r2SCAN meta-GGA gives Ga3AlSb4 in Amm2 (+1.2% uniaxial strain along [001]) a computed smallest direct gap of 0.503 eV.

HSE06 hybrid DFT gives cubic La$_3$AlS in Pm-3m, no. 221 (at the lattice parameters of La$_3$ScS) a density of states within about 0.2 eV of the Fermi level of 0.456 states/eV per atom.